Calculated properties

ZnSnBi₂ (I-42d), under uniaxial strain of -1.5% in the [001] direction; PET-OMat-S (machine-learned potential); strain energy 0.621 meV/atom; uniaxial stress (tension positive) -0.330 GPa
BeMn2O3 (Imm2), on the lattice of BeZn2O3; DFT-r2SCAN; total magnetic moment per atom 1.67 μ_B/atom
BeCu₄S₄Te (R3m); DFT-r2SCAN; density 4.803 g/cm^3; mean distance to the closest neighbouring atom 2.224 Å; length of lattice vector a 3.610 Å; unit-cell edge length c 47.69 Å; average distance from the Cu site to its 4 nearest neighbors 2.314 Å
RbSnAs (P3m1); LMBJ; calculated band gap 0.85 eV
YTaGe (P4/nmm), keeping the YZrGe lattice; DFT-r2SCAN; mean distance to the closest neighbouring atom 2.913 Å; average distance from the Ta site to its 8 nearest neighbors 2.900 Å
BaSrPtZn (R3m); r2SCAN+D3(BJ)-ATM; formation energy per atom -0.61 eV per atom
BaPdAlIn (R3m); DFT-r2SCAN; lowest zone-centre optic mode frequency (negative when imaginary) 69.50 cm⁻¹
Zr₄SnC₂Se (P-6m2); MS1; electronic density of states near the Fermi level (within about 0.2 eV) 0.353 states/eV per atom